First-principles data

Task: estimate the HSE06 on r²SCAN geometries result for an H atom (of a hydroxyl; nearest O at 0.983 and 2.12 Å; its O has Ga at 1.86 Å (which has 4 O), Zn at 2.05 Å (4 O)) at interstitial H (charge -1; as a hydroxyl; nearest metals Ga at 2.4 Å, Zn at 2.4 Å, Zn at 2.8 Å, Zn at 3.0 Å and Zn at 3.1 Å) in amorphous ternary oxide containing gallium and zinc in a mole ratio of 1 to 5 (remark: such values missed their lab check, which had only other elements; a learned potential made the glass; metals trap two of the electrons, and in HSE06 such forms are almost never as stable as charge +1; includes a lasting rearrangement of the glass).
Answer: C_Q(²H) 0.245 MHz and electric field gradient asymmetry parameter 0.04

Q: What does r²SCAN give for an H atom (neighbours Zn at 1.67 Å (which has 3 O), Zn at 1.68 Å (4 O); nearest O at 2.56 and 2.63 Å) at interstitial H (charge -1; as H on metal; nearest metals Zn at 1.7 Å, Zn at 1.7 Å, In at 3.2 Å, In at 3.2 Å and Zn at 3.5 Å) in amorphous In-Ga-Zn oxide (In:Ga:Zn = 2:1:2) (remark: such values missed their lab check, which had only other elements; a learned potential made the glass; usually not the lowest form at this charge; the sign means little, as η is near 1)?
A: The C_Q(²H) is 0.044 MHz and the electric field gradient asymmetry parameter is 0.94.

Task: estimate the HSE06 on r²SCAN geometries result for an H atom (of a hydroxyl; nearest O at 0.969 and 2.11 Å; its O has Zn at 2.04 Å (which has 4 O), In at 2.25 Å (6 O), In at 2.37 Å (6 O)) at interstitial H (charge +1; as a hydroxyl; nearest metals Zn at 2.3 Å, Zn at 2.3 Å, In at 2.5 Å, In at 2.6 Å and In at 2.7 Å) in amorphous ternary oxide containing indium and zinc in a mole ratio of 5 to 1 (remark: such values missed their lab check, which had only other elements; a learned potential made the glass).
Answer: C_Q(²H) 0.291 MHz and electric field gradient asymmetry parameter 0.05

Q: What does HSE06 on r²SCAN geometries give for an H atom (neighbours In at 1.97 Å (which has 5 O), In at 2.05 Å (5 O); nearest O at 2.55 and 2.66 Å) at an O vacancy holding one H (charge +1; as H on metal; the missing O was bonded to 3 In; nearest metals In at 2.0 Å, In at 2.1 Å, In at 2.3 Å, Zn at 2.8 Å and Ga at 3.3 Å) in In-Ga-Zn oxide (amorphous, 3:1:1 metal atomic ratio) (remark: such values missed their lab check, which had only other elements; a learned potential made the glass; includes a lasting rearrangement of the glass)?
A: The C_Q(²H) is 0.050 MHz and the electric field gradient asymmetry parameter is 0.06.

Task: estimate the LAK on r²SCAN geometries result for an H atom (neighbours Ga at 1.79 Å (which has 4 O), In at 2.02 Å (5 O); nearest O at 2.49 and 2.56 Å) at an O vacancy holding one H (charge +1; as H on metal; the missing O was bonded to 1 In, 1 Ga and 1 Zn; nearest metals Ga at 1.8 Å, In at 2.1 Å, Zn at 2.3 Å, Ga at 3.1 Å and In at 3.7 Å) in In-Ga-Zn oxide (amorphous, 3:2:1 metal atomic ratio) (remark: such values missed their lab check, which had only other elements; a learned potential made the glass).
Answer: C_Q(²H) 0.038 MHz and electric field gradient asymmetry parameter 0.74

Q: What does LAK on r²SCAN geometries give for an H atom (neighbours Ga at 1.56 Å (which has 3 O); nearest O at 2.43 and 2.48 Å) at an O vacancy holding one H (charge +1; as H on metal; the missing O was bonded to 3 Ga; nearest metals Ga at 1.7 Å, Ga at 2.3 Å, Ga at 2.5 Å, Ga at 2.9 Å and Ga at 3.3 Å) in amorphous ternary oxide containing gallium and zinc in a mole ratio of 5 to 1 (remark: such values missed their lab check, which had only other elements; a learned potential made the glass)?
A: The C_Q(²H) is 0.079 MHz and the electric field gradient asymmetry parameter is 0.18.

Task: estimate the r²SCAN result for an H atom (neighbours In at 1.84 Å (which has 4 O), Ga at 1.89 Å (5 O); nearest O at 2.50 and 2.64 Å) at interstitial H (charge -1; as H on metal; nearest metals In at 1.8 Å, Ga at 1.9 Å, Zn at 2.5 Å, Zn at 3.2 Å and In at 3.3 Å) in In-Ga-Zn oxide (amorphous, 2:1:3 metal atomic ratio) (remark: such values missed their lab check, which had only other elements; a learned potential made the glass; usually not the lowest form at this charge; includes a lasting rearrangement of the glass).
Answer: C_Q(²H) 0.055 MHz and electric field gradient asymmetry parameter 0.22

Task: estimate the r²SCAN result for an H atom (neighbours Zn at 1.63 Å (which has 3 O), Zn at 1.90 Å (3 O); nearest O at 2.60 and 2.67 Å) at an O vacancy holding one H (charge -1; as H on metal; the missing O was bonded to 1 Ga and 3 Zn; nearest metals Zn at 1.8 Å, Zn at 1.9 Å, Ga at 2.3 Å, Zn at 2.4 Å and Zn at 3.3 Å) in amorphous ternary oxide containing gallium and zinc in a mole ratio of 1 to 2 (remark: such values missed their lab check, which had only other elements; a learned potential made the glass; metals trap two of the electrons, and in HSE06 such forms are almost never as stable as charge +1; includes a lasting rearrangement of the glass).
Answer: C_Q(²H) 0.061 MHz and electric field gradient asymmetry parameter 0.24